Computed values

1. Si(110), with one H on each top Si atom, cell's unreacted Si-H bonds (11, held in place) around the step Si-H* + HfCl4 → Si-HfCl3* + HCl, 1.3 nm² cell: PBEsol Born charges (remark: not checked against measurements; the product may have lower forms; rough, from few k-points) ΣI_IR of their stretches (after the step, E ∥ surface normal) 40 km/mol
2. (0001)-oriented α-Al2O3 with a hydroxylated surface (15.3 bridging OH sites/nm²), cell's unreacted O-H bonds (17, held in place) around the step O-HfCl3* + H2O → O-HfCl2(OH)* + HCl (earlier: HfCl4 binds at O-H and loses Cl as HCl), in-plane cell area of 1.4 nm²: PBEsol Born charges (remark: not checked against measurements; the product may have lower forms; rough, from few k-points) ΣI_IR of their stretches (after the step, E ∥ surface normal) 290 km/mol
3. otherwise H-saturated Ge(110) surface, cell's unreacted Ge-H bonds (8, held in place) around the step H2S(g) → SH* + H* (at two bonded surface atoms (bare Ge and bare Ge)), in-plane cell area of 1.4 nm²: PBEsol Born charges (remark: not checked against measurements; rough, from few k-points) pre-reaction IR intensity summed over their stretching modes, with the field perpendicular to the surface 118 km/mol
4. a-SiO2 with 4.1 surface OH sites per nm², cell's unreacted O-H bonds (4, held in place) around the step O-H* + SiMe3Cl → O-SiMe2Cl* + CH4, in-plane cell area of 1.5 nm²: PBEsol Born charges (remark: not checked against measurements; one small patch, and a learned potential made the glass; the product may have lower forms; rough, from few k-points) ΣI_IR of their stretches (after the step, E ∥ surface normal) 36 km/mol